Calculated properties

Q: What does transition-state theory on r2SCAN+rVV10 give for the reaction O-H* + Ru(EtCp)2 → O-Ru(EtCp)* + EtCpH (Ru(EtCp)2 = bis(ethylcyclopentadienyl)ruthenium) at a full inhibitor layer of (dimethylamino)trimethylsilane (bound by SiMe3(NMe2) + H* → SiC3H9* + C2H7N; 0.7 per nm²) on methylated a-SiO$_{2}$ representing SiOCH, with surface densities of 2.8 nm⁻² for Si-CH$_{3}$ and 1.4 nm⁻² for OH (10 Pa gas pressure, 1.45 nm² cell) (remark: not checked against measurements; one patch of a glass that a learned potential made; the slab may have a lower form; with estimated vibrations)?
A: The log₁₀ of the net reaction rate per surface site (s⁻¹) at 150 °C, side reactions ignored is -24.7, the log₁₀ of the net reaction rate per surface site (s⁻¹) at 250 °C, side reactions ignored is -19.2 and the log₁₀ of the net reaction rate per surface site (s⁻¹) at 350 °C, side reactions ignored is -15.6.

Task: estimate the transition-state theory on rev-vdW-DF2//r2SCAN+rVV10 result for the reaction C5HF6O2* + H* → Hhfac at a full inhibitor layer of hexafluoroacetylacetone (enol) (bound by Hhfac + NH2* → C5HO2F6* + NH3; 1.7 per nm²) on amorphous Si3N4 with 4.3 NH2 and 4.3 NH per nm² (1.16 nm² cell) (remark: r2SCAN+rVV10 missed its lab check on layers' densities and losses; its edge-sharing tetrahedra may be unusually reactive; one patch of a glass that a learned potential made; the slab has a lower form).
Answer: log₁₀ of the net reaction rate per surface site (s⁻¹) at 150 °C, side reactions ignored -28.5, log₁₀ of the net reaction rate per surface site (s⁻¹) at 250 °C, side reactions ignored -20.5, log₁₀ of the net reaction rate per surface site (s⁻¹) at 350 °C, side reactions ignored -15.1 and log₁₀ of the net reaction rate per surface site (s⁻¹) at 450 °C, side reactions ignored -11.2